Simulation summary

With DFT (r2SCAN), we obtain for the (100) surface of MgCuZn2Se4 (I-42m) (11.2 Å film) a mean distance to the nearest neighbour of 2.420 Å, a distance between the film's outermost nuclei of 11.61 Å and a shortest distance between two atoms of 2.358 Å.

Calculations on cubic IrPtSi (F-43m, cubic) with DFT (LDA) yield a density of states within about 0.2 eV of the Fermi level of 0.303 states/eV per atom and a mean Fermi velocity of 10.26 10⁵ m/s.

Calculations on monoclinic ZnIn2SeS3 (Cm, monoclinic) with hybrid DFT (HSE06) yield a hole mass (harmonic mean over directions) of 0.469 m_e and an energy of mixing from ZnIn2Se4 and ZnIn2S4 in the P-42m structure of 2.967 meV/atom.

With mBEEF, we obtain for monoclinic Ca3Ni2Ga4 (C2/m, monoclinic) a density of states within about 0.2 eV of the Fermi level of 0.514 states/eV per atom.

With BEEF-vdW, we obtain for the (110) surface of BaCaZnIn (F-43m) (13.9 Å film) (remark: doubtful: it includes the strain energy of another functional's geometry) a surface energy of 0.5 J/m2.

Calculations on Cs2PbSnGeTe4 (Cm) with hybrid DFT (HSE06) yield a volume of 39 Å³/atom.

With hybrid DFT (HSE06), we obtain for monoclinic Pd2Ag5 (001) (C2/c, monoclinic) (3.7-Å-thick slab) a calculated band gap of 0.0 eV.

Calculations on orthorhombic Sc6RuIr4 (Immm, orthorhombic) with PBEsol+DMFT yield a calculated band gap of 0.0 eV.

Calculations on tetragonal LuAgTe2 (101) (P-421m, tetragonal) (7.7-Å-thick slab) with hybrid DFT (HSE06) yield a calculated smallest direct gap of 2.173 eV.

With DFT (r2SCAN), we obtain for zinc-site indium (InZn) (site 2 of 2) in trigonal CdHgZnTe3 (P3m1, trigonal) (substitution level 1/8) (remark: doubtful) a substitution energy of 0.7 eV.

With DFT (r2SCAN), we obtain for Ir substituting for Pt in PtPd3 (P-6m2) (1 in 9) a lattice constant a of 2.754 Å, a lattice constant c of 9.116 Å, a mean distance from the doped site to its 12 nearest neighbours of 2.755 Å and a change in volume per atom of -0.251 %.

Calculations on HfZrSi2C4 (P3m1) with DFT (r2SCAN) yield an onset of strong absorption (10 per μm) of 1.249 eV, a reflectance at 589 nm of 27.43 %, a refractive index at 589 nm of 2.831, an extinction coefficient at 589 nm of 0.963, a refractive index at 193 nm of 2.673 and an extinction coefficient at 193 nm of 2.093.